When magnesium atoms randomly occupying aluminum lattice sites in NiAl (Pm-3m) (11.8 per 100 lattice sites, or 24% of the Al sites) is calculated with PBEsol, the typical distance from Mg to the nearest Mg is 2.87 Å, the typical distance from Mg to the nearest Al is 2.87 Å, the typical distance from Mg to the nearest Ni is 2.52 Å, the typical distance from Al to the nearest Al is 2.87 Å, the typical distance from Al to the nearest Ni is 2.44 Å and the typical distance from Ni to the nearest Ni is 2.78 Å.
When He at a vacancy trap on the Rh sublattice of RhAl (Pm-3m) (He next to 8 Al and 6 Rh) is calculated with PBEsol on rescaled r2SCAN geometries (remark: not checked against measurements), the binding energy of interstitial He to the vacancy (positive if they attract, without zero-point energy) is 3.96 eV and the binding energy of interstitial He to the vacancy (positive if they attract, with zero-point energy from r2SCAN) is 3.98 eV.
When HfH(NH2)Cl adsorbed on Hf/N-terminated HfN(100) is calculated with rev-vdW-DF2 (remark: this method missed its lab check), the formation energy (against Hf(s), HCl(g), NH3(g) and H2(g)) is -4.11 eV.
When an O atom (bonded to C and Ti) of intact adsorbed Ti(OMe)4 on hydroxylated monoclinic HfO2(-111) surface (2.3 terminal OH/nm², 2.3 bridging OH/nm²) (coverage 0.76 per nm²) is calculated with PBEsol ΔSCF on r2SCAN+rVV10 geometries (remark: not checked against measurements; a bond of the surface opens), the core-level O 1s binding-energy shift (relative to O bonded to C and Ti in gaseous Ti(OMe)4) is 0.59 eV.
We ran r2SCAN with half a core hole on an O atom (neighbours Ga at 1.91 Å (which has 5 O), In at 2.12 Å (6 O), In at 2.22 Å (6 O), In at 2.45 Å (6 O)) in amorphous In-Ga-Zn-O (In:Ga:Zn = 3:2:1) (defect-free, quenched sample 7, 1 eV broadening, energy scale calibrated to ZnO's measured peak) (remark: not checked against measurements; a learned potential made the glass) and found that its peak cross-section of the O K-edge absorption (1st of 4 peaks) is 0.88 Mb, its peak cross-section of the O K-edge absorption (2nd of 4 peaks) is 0.82 Mb, its peak cross-section of the O K-edge absorption (3rd of 4 peaks) is 0.75 Mb and its peak cross-section of the O K-edge absorption (4th of 4 peaks) is 0.83 Mb.
We ran PBEsol on the band of the N-H stretch of NH bonded to C and Ru (one mode per cell) at the reacting site after the step aniline → NHPh* + H* (aniline dissociates at a bond to H) on bare Ru(0001) (1.0 nm² cell) (remark: not checked against measurements; the product may have lower forms) and found that its infrared intensity (per cell, field normal to the surface) is 0.5 km/mol.
We ran ωB97X-D3(BJ) on the TS of the protolysis Ti(CH3)Cl3(g) + N2H4(g) → Ti(NH2NH)Cl3(g) + CH4(g) (singlet path) and found that its H-C distance (forming bond) is 1.44 Å and its H-C Mayer bond order (forming bond) is 0.39.
When the band of the wag of GeH2 bonded to Ge (mixed with the wag of H bonded to Ge and Si; the higher in wavenumber of 2 such; one mode per cell) at the reacting site after the step Ge2H6(g) → Ge2H5* + H* (at the two atoms of one dimer (bare Ge and bare Ge)) on pristine Si(001)(2×1) (2.4 nm² cell) is calculated with r2SCAN+rVV10 (remark: the product may have lower forms), the harmonic wavenumber is 734 cm-1 and the harmonic wavenumber with D in place of H is 525 cm-1.